[r²SCAN+rVV10] bare cubic TaN(100), distorted, MoCl5 adsorbed on a full inhibitor layer of (dimethylamino)trimethylsilane (bound by SiMe3(NMe2) → SiC5H14N* + ½ H2; 1.9 per nm²), 1.54 nm² cell (remark: its electronic state is in doubt; the ideal slab's distortion is peculiar to this cell): shortest adsorbate–surface Cl–Ta distance (Cl of the adsorbate, Ta of the surface) = 2.44 angstrom, Δz of the precursor's Mo from the undisturbed layer's top heavy atom, positive above it = -2.8 angstrom, net QTAIM (Bader) charge of the adsorbed species = -1.81 e